According to r²SCAN, the (100) surface of YAgS2 (space group P2/m) (6.5 Å film) has an electron affinity of 2.78 eV.